At the DFT (r2SCAN) level, ZnCu2SiSe2S2 in Fmm2 shows an E_hull of 14 meV/atom, a cohesive energy per atom of 3.68 eV per atom and a D_calc of 4.73 g/cm^3.

At the DFT (r2SCAN) level, NaGeSbO5 in C2/c shows an E_hull of 0.0 meV/atom, a cohesive energy per atom of 4.53 eV per atom, a D_calc of 5.00 g/cm^3 and a formation energy per atom including spin-orbit coupling of -1.812 eV per atom.

At the DFT (r2SCAN) level, CuGaTeS in I212121 shows an E_hull of 66 meV/atom, a cohesive energy per atom of 3.45 eV per atom, a D_calc of 5.35 g/cm^3 and a formation energy per atom including spin-orbit coupling of -0.458 eV per atom.

At the DFT (r2SCAN) level, YLu15O24 in C2 shows an E_hull of 1 meV/atom, a cohesive energy per atom of 7.29 eV per atom and a D_calc of 9.21 g/cm^3.

According to r2SCAN+rVV10, tetragonal InTlTe2 has an E_hull of 0.0 meV/atom, a cohesive energy per atom of 2.98 eV per atom, a D_calc of 7.27 g/cm^3 and a formation energy per atom including spin-orbit coupling of -0.437 eV per atom.

At the DFT (r2SCAN) level, CuNaO in I4/mmm shows an E_hull of 0.0 meV/atom, a cohesive energy per atom of 3.71 eV per atom and a D_calc of 3.82 g/cm^3.

According to DFT (r2SCAN), Zr6Ag7F31 in R-3 has an E_hull of 0.0 meV/atom, a cohesive energy per atom of 5.01 eV per atom and a D_calc of 5.73 g/cm^3.

At the DFT (r2SCAN) level, MgS in R3m shows an E_hull of 27 meV/atom, a cohesive energy per atom of 3.98 eV per atom and a D_calc of 2.06 g/cm^3. Experiment gives MgS (Fm-3m) a cohesive energy of 739 kJ/mol (heats of formation). Experiment gives MgS (cubic, Fm-3m) a density of 2.68 g/cm³ (theoretical density).

At the DFT (r2SCAN) level, IrSiS in P21/c shows an E_hull of 0.0 meV/atom, a cohesive energy per atom of 5.64 eV per atom, a D_calc of 8.76 g/cm^3 and a formation energy per atom including spin-orbit coupling of -0.705 eV per atom.

At the DFT (r2SCAN) level, NbPrBa2O6 in R-3 (remark: 4f levels left out) shows an E_hull of 0.0 meV/atom and a D_calc of 6.25 g/cm^3. In the lab, NbPrBa2O6 (Fm-3m) shows a density of 6.462 g/cm³.

According to DFT (r2SCAN), Er4Ba3O9 in R32 (remark: 4f levels left out) has an E_hull of 11 meV/atom and a D_calc of 7.68 g/cm^3.

According to DFT (r2SCAN), EuCl3O12 in P63/m has an E_hull of 124 meV/atom, a cohesive energy per atom of 2.98 eV per atom and a D_calc of 3.44 g/cm^3.